Computed values

Tl3NSeS2 in Cm; PBE; Tl3NSe3–Tl3NS3 mixing energy (R3m endmembers as reference): -4.253 meV atom⁻¹
Tl3NSe2S in Cm; PBEsol (remark: doubtful: it includes the strain energy of another functional's geometry); Tl3NSe3–Tl3NS3 mixing energy (R3m endmembers as reference): -2.298 meV atom⁻¹